DFT results

* AsLi2PSe4 (P1, #1): B3PW91 (remark: doubtful: it includes the strain energy of another functional's geometry) energy of mixing from LiAsSe2 and LiPSe2 in the Cc structure -0.132 meV/atom